First-principles data

[HSE06] AlFeMn2O6 in P1: calculated lowest direct bandgap = 1.80 eV